BSE on r²SCAN run on monoclinic NaCaTiTaO6 (#7) finished: O K-edge XLD = 0.83 Mb, redshift of the first oxygen K-edge peak from the conduction band onset by the Bethe-Salpeter equation = 0.9 eV
r²SCAN+rVV10 run on Nb6MoRu (I4/mmm), (213) surface finished: surface energy γ = 3.14 J/m2
r2SCAN meta-GGA run on trigonal V10In6C (#162) (remark: the magnetic order is undecided) finished: total magnetic moment per atom = 0.08 μB/atom
HSE06 hybrid DFT run on Cd5SeS4 (R3m) finished: computed minimum vertical gap between the valence and conduction bands = 1.68 eV
r2SCAN meta-GGA run on orthorhombic Mg6Pd (#63), (110) surface finished: surface energy γ = 0.84 J/m2
r²SCAN+U run on orthorhombic Fe10OF19 (#38) finished: total magnetic moment per atom = 0.03 μB/atom
r²SCAN+rVV10 run on trigonal SrCl2·6H2O (#150), (01-11) surface finished: surface energy γ = 0.27 J/m2
r2SCAN meta-GGA run on Ca3FeRhO6 (R-3c) finished: total magnetic moment per atom = 0.00 μB/atom
r2SCAN meta-GGA run on cubic GeSi7 (#215) finished: computed Kane energy at the minimum direct band gap = 0.11 eV
r2SCAN meta-GGA run on monoclinic Hf3C2O (#12), (10-2) surface finished: surface energy γ = 1.88 J/m2
r2SCAN meta-GGA run on monoclinic GeSi2O6 (#5) finished: ε_inf = 2.55, lowest optical phonon frequency at Γ = 132 cm⁻¹, top of the phonon spectrum at Γ with the LO–TO correction applied = 1193 cm⁻¹
r2SCAN meta-GGA run on trigonal Mg2AuGa3 (#156) finished: calculated density = 6.78 g cm⁻³, signed distance to the hull of all other phases (positive above) = 34 meV atom⁻¹, energy of cohesion = 2.82 eV/atom, density of states at the Fermi level = 0.37 per eV per atom
r2SCAN meta-GGA run on tetragonal Zr4N5 (#87) finished: shear modulus = 129 GPa, tensile modulus = 322 GPa
r²SCAN+rVV10 run on chalcopyrite CdSnP2 (#122), (116) surface finished: surface energy γ = 0.87 J/m2
HSE06 hybrid DFT run on monoclinic Na3NbO4 (#12) finished: computed minimum vertical gap between the valence and conduction bands = 5.70 eV, calculated density = 3.84 g cm⁻³, signed distance to the hull of all other phases (positive above) = -94 meV atom⁻¹; vs expt.: density = 3.84 g/cm³ (monoclinic)
r2SCAN meta-GGA run on orthorhombic La2GeSi2 (#63) (remark: the magnetic order is undecided) finished: maximum local moment m_max = 0.13 μ_B, μ_0M_s = 0.04 T, abs((N_↑ − N_↓)/(N_↑ + N_↓)) at EF = 29 %